Simulation summary

Calculations on MnGe5Te6Se (R3m) (double counting: fixed, bands: r2scan, kelvin: 600) with r²SCAN+DMFT at 600 K with a fixed double counting, paramagnetic, with an assumed rate for phonons (remark: with mostly assumed scattering) yield an electrical resistivity at 600 K from dynamical mean-field theory of 194 μΩ·cm and a Seebeck coefficient S at T = 600 K from dynamical mean-field theory of 23 uV/K. Calculations on CaY3Te3I2 (P3m1) with r²SCAN+rVV10, from the optical spectrum yield a ħω_p (Drude) of 2.32 eV.